## reactant complex of the gas-phase ligand exchange NiH(tmeda)Cl + BH3 → NiH2(tmeda) + BH2Cl, triplet; tmeda: tetramethylethylenediamine
ωB97X-V results
length of the Ni–Cl bond that is cleaved in the reaction: 2.26 Å
MBO of the Ni–Cl bond that breaks in the reaction: 0.75
length of the B–H bond that is cleaved in the reaction: 1.26 Å
MBO of the B–H bond that breaks in the reaction: 0.77
distance between the Ni and H atoms that become bonded in the reaction: 1.93 Å
Mayer bond order for the nickel–hydrogen bond established in the course of the reaction: 0.20